When an O atom (bonded to 2 Hf at 2.08 to 2.17 Å and 1 Zr at 2.12 Å; 2.7 Å from the defect's centre; 1.9 Å into the orthorhombic Hf0.5Zr0.5O2 from the interface) at an O vacancy with added 2 F (charge 0; at the interface) in a stack of orthorhombic Hf0.5Zr0.5O2(100) slab supported on non-crystalline SiO2 is calculated with r2SCAN ΔSCF on HSE06 geometries (remark: atoms' shifts narrowly missed their lab check; one small model of the interface; the alloy is an ordered stand-in), the change in the same atom's O 1s binding energy on introducing the defect is 0.03 eV.
We ran HSE on phosphorus substituting for oxygen in ferroelectric LiTaO3 (Δμi = 0 for all elements, relative to the elemental phases) (remark: an unsure finite-size correction; not checked against measurements) and found that its defect formation energy at mid-gap is 2.11 eV.
When an La atom inserted into amorphous ZrO2 (+3 charge state, average over supercells) is calculated with PBEsol on r2SCAN geometries (remark: not checked against measurements; a learned potential made the glass; a lower path may be missing), the migration barrier over 10 Å from the lowest-energy site is 5.59 eV.
We ran LAK with a full core hole on r2SCAN geometries on an O atom (of a hydroxyl; neighbours In at 2.16 Å (which has 5 O), In at 2.29 Å (6 O), In at 2.46 Å (6 O); H at 0.972 Å; 0.97 Å from the defect) at interstitial H (charge +1; as a hydroxyl; nearest metals In at 2.7 Å, In at 2.7 Å, In at 2.7 Å, In at 3.2 Å and In at 3.2 Å) in amorphous indium gallium zinc oxide with an atomic ratio of In:Ga:Zn = 10:1:1 (remark: such values missed their lab check; a learned potential made the glass; the structure isn't a minimum in HSE06) and found that its E_onset(with defect) − E_onset(without defect) for the same atom's O K-edge absorption is 2.37 eV and its defect-induced shift of the same atom's O K-edge absorption centroid is 0.78 eV.
We ran G0W0@ωB97X-D3(BJ)//ωB97X-D3(BJ) on gaseous YH(NMe2)2 (name: bis(dimethylamido)hydridoyttrium) (remark: not checked against measurements) and found that its binding energy of the occupied level numbered 1 from the HOMO, degenerate sets counted once is 8.0 eV, its binding energy of the occupied level numbered 2 from the HOMO, degenerate sets counted once is 8.3 eV, its binding energy of the occupied level numbered 3 from the HOMO, degenerate sets counted once is 8.9 eV, its binding energy of the occupied level numbered 4 from the HOMO, degenerate sets counted once is 10.6 eV, its binding energy of the occupied level numbered 5 from the HOMO, degenerate sets counted once is 12.9 eV and its binding energy of the occupied level numbered 6 from the HOMO, degenerate sets counted once is 13.7 eV.
We ran r2SCAN+rVV10 on a shorted capacitor of polar (Pca21) Hf0.5Zr0.5O2 (111) between Rh(111) electrodes (6 cation planes thick, ordered alloy, fcc Rh strained to fit the film, abrupt single-domain model, polarization counted from cubic fluorite, with 1/2 N added for each outermost cation at its top interface, polarized away from the top interface, at the interface that the polarization points away from) (remark: not checked against measurements) and found that its number of contacts per unit area between film N and electrode Rh atoms is 13.3 per nm², its shortest N(film)–Rh(electrode) distance is 1.87 Å, its interatomic distance averaged over N(film)···Rh(electrode) contacts is 1.91 Å, its number of contacts per unit area between film O and electrode Rh atoms is 4.4 per nm², its shortest O(film)–Rh(electrode) distance is 2.03 Å and its interatomic distance averaged over O(film)···Rh(electrode) contacts is 2.07 Å.
When the band of the bend of OH bonded to Si (mixed with the Si-O stretch of OH bonded to Si; the 2nd highest in wavenumber of 3 such; one mode per cell) at the reacting site after the step O-H* + SiPh(OMe)3 → O-SiPh(OMe)2* + MeOH on hydroxylated α-cristobalite SiO2(101) (single silanols, 4.9 OH/nm²) (1.6 nm² per periodic cell) is calculated with GGA-PBEsol (remark: not checked against measurements; another conformer than in r2SCAN+rVV10; the product may have lower forms), the IR band intensity per simulation cell (electric field along the surface normal) is 120 km/mol.
When a near-interface carbon interstitial in SiO2/4H-SiC(1-100) (2.4 Å into the 4H-SiC from interface 1, bonded to 1 C + 2 Si at charge +2, bonded to 1 C + 3 Si at charge -2, Fermi level at the VBM of 4H-SiC, against graphite) is calculated with HISS (remark: one site in one model; the defect moves or rebonds away from this site; not checked against measurements), the formation energy (q = 0) is 6.07 eV.